DFT results

| Crystal | Symmetry | System | Method | Remark | Integrated spin magnetization in the atom's Voronoi volume [electrons] | PAW-sphere s spin population of the atom [electrons] | PAW-sphere p spin population of the atom [electrons] | Integrated d spin density inside the atomic PAW sphere [electrons] |
|---|---|---|---|---|---|---|---|---|
| diamond cubic Si | Fd-3m | V_Si, charge -1, spin 1/2, about C2v symmetry, nucleus: Si with 4 Si at 2.36 to 2.37 Å, 6.12 Å from the atom with the most spin, mean of 2 alike | HSE06 | not the lowest state that a search found; the ground state is unsure | 0.014 | 0.001 | 0.005 | 0.001 |